DFT results

crystal & space group & system & theory & remark & E_surf [J/m2] \\
\hline
BaO2(1 1 0) surface & Pa-3 & - & r2SCAN & - & 0.23 \\
Ni3Pd4(0001) surface & R-3m & - & r2SCAN & - & 1.25 \\
HgIn4As4Se(11-26) surface & R3m & - & r2SCAN+rVV10 & perhaps lowered by a distortion & 0.76 \\
Ba3Al3N5 & C2/c & (10-1) surface & r2SCAN & may be polar & 0.93 \\
Sr2NbO4(1 0 1) surface & I4/mmm & - & r2SCAN & - & 0.87 \\
BaAu4Al4(1 0 0) surface & I4/m & - & r2SCAN & perhaps lowered by a distortion & 0.93 \\
Y4Ga2O9(0 1 1) surface & P21/c & - & r2SCAN+rVV10 & - & 1.44 \\
NaIn2Ga(1 1 2) surface & Pnma & - & r2SCAN+rVV10 & - & 0.65 \\
Sc4GeN3(10-12) surface & P63/mmc & - & r2SCAN & - & 1.82 \\
Ti3Si(1 0 1) surface & P42/n & - & PBEsol & - & 2.18 \\
HoPdZn(20-21) surface & P-62m & - & r2SCAN & - & 1.27 \\
Hf3As2(0 1 3) surface & Pnma & - & r2SCAN & - & 1.44 \\